Simulation summary

When the (0 1 0) surface of CuPS (Pnma) (5.3 Å film) is calculated with HSE03, the theoretical smallest direct gap is 1.940 eV. We ran DFT-HSE06 on Ti incorporated on the vanadium sublattice in VNb3Ta2C3 (P3m1) (1 in 4) and found that its substitution energy is -0.5 eV. We ran SevenNet-l3i5 (machine-learned potential) on In2Au3CuIr2Sc8 (Pm) and found that its transverse speed of sound in a polycrystal is 1.473 km/s and its elastic Debye temperature is 183.9 K. We ran DFT-r2SCAN on a neutral As self-interstitial in La8As3PS4 (R-3m) (32-atom cell) (remark: doubtful: a label or description may not fit the structure that was computed) and found that its density of states within about 0.4 eV of the Fermi level is 0.294 states/eV per atom. When V2CdZnO7 (C2) is calculated with DFT-PBEsol, the bulk modulus is 102 GPa. When a neutral In self-interstitial in SnIn2ZnO6 (R3) (40-atom cell) is calculated with DFT-PBEsol, the theoretical gap between filled and empty levels is 0.000 eV. When SnHfCd2O6 (P21/c) is calculated with SevenNet-0 (machine-learned potential), the bulk modulus is 164 GPa. We ran DFT-PBEsol on Tl2CsH3F6 (C2/m) and found that its formation energy is -1.9 eV/atom. We ran r²SCAN-L on Sn incorporated on the Zr sublattice in Zr2Si (I4/mcm) (1 in 16) and found that its density of states within about 0.4 eV of the Fermi level is 0.580 states/eV per atom. When the (111) surface of L12 Pt3Sn (Pm-3m) (4.6 Å film) is calculated with mTASK, the work function is 4.8 eV. When the (0001) surface of AlAg6 (R-3) (9.3 Å film) is calculated with MVS, the work function is 4.5 eV. When a neutral Pb vacancy in CdPb2Se2Te (P-3m1) (24-atom cell, from the pure elements) is calculated with DFT-HSE06 (remark: doubtful: it includes the strain energy of another functional's geometry), the formation energy is 2.3 eV. When CoPtNi4 (Cmmm) is calculated with DFT-PBEsol, the magnetic moment is 0.8 μB/atom. We ran EAM (force field) on the (1 1 0) surface of Al8Cu (I4/mmm) (11.9 Å film) and found that its surface energy is 1.0 J/m2. We ran DFT-PBEsol on vanadium incorporated on the Sc sublattice (3-fold site) in InSc4N3 (P63/mmc) (1 in 24) and found that its density of states within about 0.4 eV of the Fermi level is 0.288 states/eV per atom. We ran DFT-HSE06 on MgLiCuSiSTe3 (P1) and found that its energy of mixing from MgCu2SiSTe3 and MgLi2SiSTe3 in the Cm structure is 1.421 meV/atom.